DFT results

hydroxylated α-Al2O3(0001), with 15.3 bridging OH per nm², Ti atom (bonded to 4 O, and to O of the surface) of intact adsorbed Ti(OEt)4, coverage 0.73 per nm² / r²SCAN+rVV10 / shortest bond length Ti-O: 1.80 Å / longest bond length Ti-O: 1.87 Å / bond length Ti-O (to the surface): 2.25 Å / height above the adsorbate-free surface's top heavy atom: 2.4 Å